When hydrogen at an interstitial site (H_i) in tungsten dinitride (space group P6_3/mmc, #194) is calculated with r2SCAN, against HSE06's band edges, the defect donor level below the conduction band edge is 0.04 eV, the depth of the deepest CTL from the closest band edge is 0.04 eV and the E_f(H_i⁺, EF = E_VBM) is 2.23 eV.
When P on S's site in Li8Mg3Zn3S10 (space group Pmm2) is calculated with r2SCAN, against HSE06's band edges, the defect donor level below the conduction band edge is 3.28 eV, the acceptor level above the VBM is 1.54 eV, the depth of the deepest CTL from the closest band edge is 1.54 eV and the classical capture barrier height in the configuration coordinate diagram is 1.58 eV.
When copper at an interstitial site (Cu_i) in Mg2ZrO4 (space group P4_122, #91) is calculated with r2SCAN, against HSE06's band edges, the defect donor level below the conduction band edge is 1.02 eV and the depth of the deepest CTL from the closest band edge is 2.19 eV.
When nickel on the copper site (Ni_Cu) in Li4Cu6Mg2As4S13 (space group I-42m, #121) is calculated with r2SCAN, against HSE06's band edges, the defect donor level below the conduction band edge is 1.93 eV, the acceptor level above the VBM is 1.66 eV, the depth of the deepest CTL from the closest band edge is 0.87 eV, the acceptor-related emission peak energy is 1.28 eV and the classical capture barrier height in the configuration coordinate diagram is 1.07 eV.
We ran r2SCAN, against HSE06's band edges on phosphorus on the sulfur site (P_S) in BaZnS2 (space group Pnma, #62) and found that its defect donor level below the conduction band edge is 2.21 eV, its acceptor level above the VBM is 1.20 eV and its depth of the deepest CTL from the closest band edge is 1.20 eV.
We ran r2SCAN, against HSE06's band edges on gallium on the germanium site (Ga_Ge) in ZnGe2I6 (space group Cm, #8) and found that its defect donor level below the conduction band edge is 1.78 eV, its depth of the deepest CTL from the closest band edge is 1.10 eV and its acceptor level above the VBM is 1.10 eV.
We ran r2SCAN+rVV10, against HSE06's band edges on hydrogen at an interstitial site (H_i) in AuP5O13 (space group Cc, #9) and found that its defect donor level below the conduction band edge is 2.27 eV, its acceptor level above the VBM is 0.69 eV, its depth of the deepest CTL from the closest band edge is 0.69 eV and its E_f(H_i⁺, EF = E_VBM) is 0.51 eV.
We ran r2SCAN, against HSE06's band edges on chlorine at an interstitial site (Cl_i) in magnesium hafnate (space group Pna2_1, #33) and found that its defect donor level below the conduction band edge is 4.30 eV, its acceptor level above the VBM is 2.15 eV and its depth of the deepest CTL from the closest band edge is 2.15 eV.
We ran r2SCAN, against HSE06's band edges on hafnium on the gallium site (Hf_Ga) in ZnGaAl2SiN5 (space group P2_1, #4) and found that its defect donor level below the conduction band edge is 0.53 eV and its depth of the deepest CTL from the closest band edge is 0.53 eV.
We ran r2SCAN, against HSE06's band edges on interstitial H in ZnAl2S4 (space group Fd-3m) and found that its defect donor level below the conduction band edge is 1.12 eV, its acceptor level above the VBM is 2.31 eV and its depth of the deepest CTL from the closest band edge is 1.12 eV.
We ran r2SCAN+rVV10, against HSE06's band edges on hydrogen at an interstitial site (H_i) in Mg3SiTe (space group P6_3mc, #186) and found that its defect donor level below the conduction band edge is 0.35 eV, its acceptor level above the VBM is 0.74 eV, its depth of the deepest CTL from the closest band edge is 0.35 eV and its E_f(H_i⁺, EF = E_VBM) is 0.88 eV.
When hydrogen at an interstitial site (H_i) in chalcopyrite lithium gallium telluride is calculated with r2SCAN, against HSE06's band edges, the defect donor level below the conduction band edge is 1.36 eV, the acceptor level above the VBM is 1.16 eV, the depth of the deepest CTL from the closest band edge is 1.16 eV and the E_f(H_i⁺, EF = E_VBM) is 0.84 eV.
We ran r2SCAN+rVV10, against HSE06's band edges on hydrogen at an interstitial site (H_i) in AgHgTeI (space group P2_12_12_1, #19) and found that its defect donor level below the conduction band edge is 0.92 eV, its acceptor level above the VBM is 1.11 eV and its depth of the deepest CTL from the closest band edge is 0.92 eV.
When interstitial H in InCl (space group Cmcm) is calculated with r2SCAN+rVV10, against HSE06's band edges, the defect donor level below the conduction band edge is 0.90 eV, the acceptor level above the VBM is 0.54 eV, the depth of the deepest CTL from the closest band edge is 0.54 eV and the E_f(H_i⁺, EF = E_VBM) is 1.00 eV.
We ran r2SCAN+rVV10, against HSE06's band edges on hydrogen at an interstitial site (H_i) in MgInF3 (space group Pm-3m, #221) and found that its defect donor level below the conduction band edge is 1.39 eV, its acceptor level above the VBM is 2.28 eV, its depth of the deepest CTL from the closest band edge is 1.39 eV and its E_f(H_i⁺, EF = E_VBM) is 0.07 eV.
When beryllium on the aluminum site (Be_Al) in In5Al7S18 (space group P1, #1) is calculated with r2SCAN, against HSE06's band edges, the defect donor level below the conduction band edge is 2.47 eV, the acceptor level above the VBM is 1.00 eV, the depth of the deepest CTL from the closest band edge is 1.00 eV, the acceptor-related emission peak energy is 1.87 eV and the classical capture barrier height in the configuration coordinate diagram is 1.12 eV.
We ran r2SCAN+rVV10, against HSE06's band edges on hydrogen at an interstitial site (H_i) in CuBe2GaTe4 (space group I-4, #82) and found that its defect donor level below the conduction band edge is 0.86 eV, its acceptor level above the VBM is 0.75 eV, its depth of the deepest CTL from the closest band edge is 0.75 eV and its E_f(H_i⁺, EF = E_VBM) is 1.35 eV.
When magnesium at an interstitial site (Mg_i) in scheelite-type hafnium germanate is calculated with r2SCAN, against HSE06's band edges, the defect donor level below the conduction band edge is 1.55 eV and the depth of the deepest CTL from the closest band edge is 1.55 eV.
We ran r2SCAN, against HSE06's band edges on Zn vacancy in ZnGeP2 (space group P-42c) and found that its defect donor level below the conduction band edge is 0.50 eV, its acceptor level above the VBM is 0.47 eV and its depth of the deepest CTL from the closest band edge is 0.47 eV.
We ran r2SCAN, against HSE06's band edges on fluorine on the oxygen site (F_O) in Al2Si2O7 (space group Aea2, #41) and found that its defect donor level below the conduction band edge is 1.46 eV and its depth of the deepest energy level introduced by fluorine is 1.46 eV.
When fluorine on the oxygen site (F_O) in scandium disilicate (space group P4_12_12, #92) is calculated with r2SCAN, against HSE06's band edges, the defect donor level below the conduction band edge is 1.21 eV, the acceptor level above the VBM is 5.42 eV and the depth of the deepest energy level introduced by fluorine is 1.21 eV.
When nitrogen on the oxygen site (N_O) in tricalcium aluminate (space group I4/mmm, #139) is calculated with r2SCAN, against HSE06's band edges, the defect donor level below the conduction band edge is 3.80 eV, the depth of the deepest energy level introduced by nitrogen is 2.06 eV and the acceptor level above the VBM is 2.06 eV.
When interstitial Li in GaAl3N4 (space group Pmn21) is calculated with a hydrogen-like model (on r2SCAN's band mass) (remark: a hydrogen-like estimate), the defect donor level below the conduction band edge is 0.06 eV and the depth of the deepest CTL from the closest band edge is 0.06 eV.
When chlorine at an interstitial site (Cl_i) in HfB2O5 (space group P2_1/c, #14) is calculated with r2SCAN, against HSE06's band edges, the defect donor level below the conduction band edge is 3.19 eV, the acceptor level above the VBM is 3.17 eV and the depth of the deepest CTL from the closest band edge is 3.10 eV.